First-principles data

Formula; Space group; Functional; Result
GaCuCo2Sc4; No. 166; r2SCAN meta-GGA; "abs(C_Q) for Cu 0.973 MHz; highest Cu NQR frequency 0.487 MHz; principal EFG component V_zz at the Ga site -0.59 ×10²¹ V/m²; Ga quadrupolar asymmetry parameter η_Q 0.00; abs(C_Q) for Ga 2.45 MHz; highest Ga NQR frequency 1.22 MHz"
Ni3Y2; No. 64; r2SCAN meta-GGA; "real part of the dielectric constant at a wavelength of 633 nm -4.2; imaginary permittivity ε″ at 633 nm 25"
ZnAg2Sr5; No. 140; r2SCAN meta-GGA; "Drude plasma energy ħΩ_p 2.38 eV; root-mean-square Fermi velocity 3.75 ×10⁵ m/s; ρ_0λ product 34.4 ×10⁻¹⁶ Ω m²; minimum unscreened plasma frequency 2.25 eV; largest principal plasma frequency 2.44 eV; best-axis ρλ 32.5 ×10⁻¹⁶ Ω m²"
PtRhRuV; No. 47; r2SCAN meta-GGA; "vanadium 3d occupation number per atom 3.8; occupied V 3d band center relative to the Fermi level -2.45 eV; ruthenium 4d occupation number per atom 7.3; occupied Ru 4d band center relative to the Fermi level -2.82 eV; rhodium 4d occupation number per atom 8.2; occupied Rh 4d band center relative to the Fermi level -3.28 eV"